Computed values

formula & space group & case & method & remark & result \\
\hline
Zr$_2$CoNi$_3$Si$_4$ & P$\bar{4}$m2, No. 115 & neutral nickel-site vacancy (4-fold site), periodic cell with 40 atoms & DFT-PBEsol & - & N(E) within ~0.4 eV of E$_F$ 0.488 states/eV per atom; spin polarization P close to the Fermi level 0.18 %; total spin magnetic moment of the cell 0.133 Bohr magnetons; maximum site-projected spin moment 0.025 Bohr magnetons \\
BaPt$_2$P$_2$ & I4/mmm, No. 139 & neutral barium-site vacancy, periodic cell with 25 atoms & r2SCAN-L & - & N(E) within ~0.4 eV of E$_F$ 0.337 states/eV per atom \\
Sc$_2$MnAgC & P4/mmm, No. 123 & neutral silver-site vacancy, periodic cell with 30 atoms & r2SCAN+rVV10 & not the ground state & N(E) within ~0.4 eV of E$_F$ 0.541 states/eV per atom; spin polarization P close to the Fermi level -10.89 %; total spin magnetic moment of the cell 17.42 Bohr magnetons; maximum site-projected spin moment 3.259 Bohr magnetons \\
CuI$_3$ & P$\bar{1}$, No. 2 & neutral iodine-site vacancy (site 3 of 3), periodic cell with 32 atoms & DFT-HSE06 & - & N(E) within ~0.4 eV of E$_F$ 0.454 states/eV per atom \\